With PBEsol, we obtain for Ag3AuIn8 (I4122) an energy relative to the P422 order of -0.054 meV/atom.